DFT results

We ran hybrid DFT (HSE06) on a germanium vacancy in argutite (germanium oxide) (charge -1, spin 1/2, about Cs symmetry, nucleus: Ge with 6 O at 1.77 to 1.96 Å, 3.48 Å from the atom with the most spin, mean of 2 alike) (remark: the state is in doubt) and found that its quadrupole coupling eQVzz/h of ⁷³Ge is 47.4 MHz, its field-gradient asymmetry η is 0.43 and its net spin on the atom (in its Voronoi cell) is 0.001 electrons.